Simulation summary

According to r²SCAN, BaNdO4B (P-6m2) has a formation energy of -3.23 eV per atom.